Calculated properties

Within PBE+U, Cs2Na2VO4 [C2/m] is found to have a lattice constant a of 12.03 Å, a lattice constant b of 5.991 Å, a lattice constant c of 9.678 Å and a β of the conventional cell of 104.6 °.

magnesium titanium trioxide [P4mm] was studied in LDA, where its static dielectric constant equals 17.1. In the lab, MgTiO3 (R-3) shows a static permittivity of 17.